At the MS2 level, Cd2ZnSeTe2 [P3m1] shows a hole mass (harmonic mean over directions) of 0.229 m_e.
At the PBE level, NaCa2Ta3O10 [P4/mmm] (remark: doubtful) shows a hole mass (harmonic mean over directions) of 2.250 m_e.
According to r2SCAN, LaLuAl2O6 [P-3m1] has a hole mass (harmonic mean over directions) of 2.058 m_e.
At the revPBE+D3(BJ) level, CsKCl2 [Cmcm] shows a hole mass (harmonic mean over directions) of 3.000 m_e.
According to PBE, ordered Hf0.75Zr0.25Se2 [C2/m] (+2% biaxial strain in the (100) plane, other dimensions held) has a hole mass (harmonic mean over directions) of 0.563 m_e.
At the PBE level, ordered In0.25Al0.75As [R3m] shows a hole mass (harmonic mean over directions) of 0.183 m_e.
According to LDA, Al5GaAs4Sb2 [P1] (-1% biaxial strain in the (100) plane) has a hole mass (harmonic mean over directions) of 0.166 m_e.
At the r2SCAN level, ordered Sn0.5Si0.5O2 [P-3m1] shows a hole mass (harmonic mean over directions) of 2.359 m_e.